{"compound": "InGaN2", "space_group": "C2, no. 5", "method": "r²SCAN", "shear elastic modulus [GPa]": 77, "elastic modulus [GPa]": 200}
{"compound": "V4Os", "space_group": "I4/m, no. 87", "method": "r²SCAN", "shear elastic modulus [GPa]": 88, "elastic modulus [GPa]": 236}
{"compound": "Ti4In2N", "space_group": "I41/amd, no. 141", "method": "r²SCAN", "shear elastic modulus [GPa]": 74, "elastic modulus [GPa]": 187}
{"compound": "α-chromic phosphate", "method": "r²SCAN", "shear elastic modulus [GPa]": 78, "elastic modulus [GPa]": 193}
{"compound": "CsAlGeO4", "space_group": "Pma2, no. 28", "method": "r²SCAN", "shear elastic modulus [GPa]": 23, "elastic modulus [GPa]": 60}
{"compound": "BaY2Sn2Se", "space_group": "Pmmn", "method": "r2SCAN+rVV10", "shear elastic modulus [GPa]": 32, "elastic modulus [GPa]": 81}
{"compound": "TlAg3F6", "space_group": "P21/c, no. 14", "method": "r2SCAN+rVV10", "shear elastic modulus [GPa]": 9, "elastic modulus [GPa]": 26}
{"compound": "SnGeSi2", "space_group": "I-42d, no. 122", "method": "r2SCAN+rVV10", "shear elastic modulus [GPa]": 51, "elastic modulus [GPa]": 125}